{"compound": "ordered Ta0.25Nb0.75", "space_group": "Pm-3n, #223", "method": "revPBE", "remark": "doubtful", "density of states within about 0.2 eV of the Fermi energy [states/eV per atom]": 1.296}
{"compound": "CrReS6", "space_group": "P4/m, #83", "system": "under 5 GPa", "method": "DFT-PBEsol", "lattice parameter a [Å]": 5.746, "lattice constant c [Å]": 4.414, "D_calc [g/cc]": 4.907, "mean nearest-neighbor separation [Å]": 2.134, "smallest first-neighbour distance of rhenium [Å]": 2.207, "longest Re bond length in the first coordination shell [Å]": 2.311}